With MS2, we obtain for the monoclinic NaOH(010) surface (P21/m, no. 11) (10.1 Å film) an ionization energy of 4.22 eV.

Calculations on the ordered Mg0.5Cd0.5Se(11-20) surface (R3m, no. 160) (8.6 Å film) with HSE06@PBE yield an ionization energy of 6.57 eV.

Calculations on the TaNSe(001) surface (P21/c, no. 14) (11.2 Å film) with DFT (PBEsol) yield an ionization energy of 5.61 eV.

With HSEsol, we obtain for the ordered Si0.5Ge0.5(010) surface (Cm, no. 8) (4.0 Å film, hydrogen-capped) an ionization energy of 5.54 eV.

With WC, we obtain for a two-dimensional crystal of NbAlAs2Br2 (Pm, no. 6) (2 layers) (remark: doubtful) an ionization energy of 5.38 eV.

With PBEsol+D3(BJ), we obtain for a two-dimensional crystal of paraguanajuatite (Bi2Se3) (3 layers) an ionization energy of 5.35 eV.

With DFT (PBEsol), we obtain for a two-dimensional crystal of HfS2 an ionization energy of 6.41 eV.

In the lab, AlAs (F-43m) shows an ionisation energy of 6 eV. With PBE+D3(BJ), we obtain for the (110) surface of zinc-blende AlAs (F-43m) (4.0 Å film) an ionization energy of 5.80 eV.

With MS2, we obtain for a sheet of BiSbSeTe2 (P2/m) (2 layers) an ionization energy of 4.94 eV.

Calculations on the AlScLa2O6(11-20) surface (R-3, no. 148) (11.2 Å film) with DFT (PBE) yield an ionization energy of 5.87 eV.

With vdW-DF, we obtain for the (001) surface of scheelite-type YAsO4 (I41/a) (11.1 Å film) an ionization energy of 7.24 eV.

With DFT-LDA, we obtain for the (010) surface of B3AlP2As2 (Cm) (8.5 Å film) an ionization energy of 5.29 eV.

With DFT (PBEsol), we obtain for the GeSi5(010) surface (Imm2, no. 44) (11.6 Å film, hydrogen-capped) an ionization energy of 4.55 eV.

With r²SCAN+rVV10, we obtain for a two-dimensional crystal of ZrSeTe (P3m1, no. 156) (1 layer) an ionization energy of 5.03 eV.

Calculations on the ordered In0.6Al0.4P(100) surface (I-4m2, no. 119) (8.1 Å film) with r2SCAN meta-GGA yield an ionization energy of 5.55 eV.

Calculations on a two-dimensional crystal of ordered WS0.5Se1.5 (P2/m, no. 10) (1 layer) with DFT-LDA (remark: doubtful) yield an ionization energy of 5.32 eV.